Sc2GeTe (space group P4/nmm) | r²SCAN | formation energy from the elements: -1.1 eV per atom
Ba₄FeMo₃O₁₆ (space group P-4) | r2SCAN+U | site magnetic moment (max.): 1.45 μB | volume magnetization μ0M: 0.00 T | energy of the lowest non-ferromagnetic order relative to the ferromagnetic state: -1 meV per magnetic atom
Bi₁₅Te₂₂ (space group Cm) | r2SCAN+rVV10 | modulus of rigidity: 7 GPa | Young's modulus: 18 GPa
ordered Sr₀.₅Ca₁.₅Ga₂AlO₇ (space group Cm) | r²SCAN | hole self-trapping energy: 1.62 eV | hole polaron level depth (ε_pol − E_VBM): 3.22 eV